The recoil ejection of F from the surface of α-cristobalite SiO2(101) with 4.9 single silanols per nm², then modified (added HF: 0.6 per nm²) (kick along the outward normal to the F atom, which has 1 F-Si bond to the surface and lies 1.62 Å below the highest atom, 1.63 nm² cell at 0 K) was studied in r2SCAN meta-GGA (remark: not checked against measurements), where its single-point removal energy of neutral F with no geometry optimization equals 7.15 eV.